GGA-PBE predicts that beta-MoSi₂ (No. 180) (remark: doubtful: the gap is so narrow that the bands may be crossed or inverted) has a theoretical band-gap energy of 0.1 eV.